Computed values

With PBEsol, we obtain for RbCN (space group Pmmn) a transverse speed of sound in a polycrystal of 1.338 km/s and an elastic Debye temperature of 152.4 K.

With r2SCAN, we obtain for WV (space group Cmme) a transverse speed of sound in a polycrystal of 2.782 km/s and an elastic Debye temperature of 378.9 K.